Simulation summary

r²SCAN+rVV10 predicts that Al_5 on bare Si(100)-p(2×2) featuring buckled surface dimers, no passivation (lowest form found, unreacted with the surface) (remark: this method missed its lab check; the flat form isn't level) has an energy to detach one atom as an isolated adatom of 0.91 eV.
rev-vdW-DF2 gives Mo3 cluster adsorbed on the clean (001) surface of monoclinic WO₃ (lowest form found, unreacted with the surface) (remark: the same calculation in r2SCAN+rVV10 missed its lab check; an atom lies within the surface; may include a change of the surface itself; includes a change of depth between the clusters; rests on an intact structure that is metastable against reacting with the surface; a cluster reacted with the surface in this method) an energy to detach one atom as an isolated adatom of -0.02 eV.